Simulation summary

| formula | symmetry | system | functional | remark | result |
|---|---|---|---|---|---|
| tetragonal CoPtNi₂Al₄ | No. 99 | (110) surface, 4.1 Å thick film | GGA-PBEsol | - | WF 4.86 eV |
| tetragonal BSiGeAs | No. 81 | - | WC | doubtful: it includes the strain energy of another functional's geometry | ΔEf 0.01 eV/atom |
| tetragonal ScTiRh | No. 129 | gold replacing rhodium (AuRh), substitution level 1/8 | r2SCAN+rVV10 | - | density of states within about 0.4 eV of the Fermi energy 0.866 states/eV per atom |
| rhombohedral LaYGeSe | No. 160 | (112̄0) surface, 6.3 Å thick film | r²SCAN | - | density of states within about 0.2 eV of the Fermi energy 0.769 states/eV per atom |
| monoclinic Ir₂PtGe₄ | No. 12 | - | SOGGA | doubtful: it includes the strain energy of another functional's geometry | ΔEf -0.32 eV/atom |
| orthorhombic Hf₂ZrRhAu₂Al₃ | No. 38 | titanium replacing zirconium (TiZr), substitution level 1/4 | r2SCAN+D3(BJ)-ATM | - | density of states within about 0.4 eV of the Fermi energy 0.476 states/eV per atom |
| cubic Rb₂PdH₆ | No. 225 | strontium replacing rubidium (SrRb), substitution level 1/8 | AM05 | - | calculated max. energy gap near EF 3.179 eV; calculated HOMO-LUMO energy gap ΔEHL 0.000 eV |
| Mo3S3Se2Te | P3m1 | As substituting for Te, 1 in 4 | rVV10 | - | substitution energy 0.16 eV |
| rhombohedral SrRu₂IrGa₄ | No. 166 | platinum replacing iridium (PtIr), substitution level 1/4 | r²SCAN | - | lattice parameter along the a axis 4.221 angstrom; cell parameter along the c axis 27.76 angstrom; average nearest-neighbor distance at the 8-coordinate dopant site 2.624 angstrom; lattice volume change on a per-atom basis 0.152 % |
| orthorhombic Sr₂PdSn₃ | No. 69 | lithium replacing palladium (LiPd), substitution level 1/4 | r²SCAN | - | density of states within about 0.4 eV of the Fermi energy 0.398 states/eV per atom |
| rhombohedral Fe₃SnGe | No. 166 | (101̄1) surface, 17.0 Å thick film | MS-B86bl | - | net magnetization 1.20 Bohr magnetons per atom |
| orthorhombic KLiCu₂Cl₄ | No. 23 | - | HSE | - | calculated bandgap 3.71 eV |
| hexagonal Ca₂RuGa₃ | No. 194 | (101̄0) surface, 4.7 Å thick film | r²SCAN | - | WF 2.57 eV |
| monoclinic Hf₂Sn₃S₉Se | No. 8 | two-dimensional structure, thickness 1 layer | r2SCAN+D3(BJ) | - | IP 6.60 eV |
| trigonal Co₆NiCu₃ | No. 156 | manganese replacing copper (MnCu) (site 2 of 3), x_Mn = 8.33% | GGA-PBEsol | - | lattice parameter along the a axis 2.468 angstrom; cell parameter along the c axis 20.27 angstrom; average nearest-neighbor distance at the 12-coordinate dopant site 2.492 angstrom; lattice volume change on a per-atom basis 0.181 % |
| monoclinic HgGa₂Se₂ | No. 12 | - | r²SCAN | doubtful: it includes the strain energy of another functional's geometry | ΔEf -0.52 eV/atom |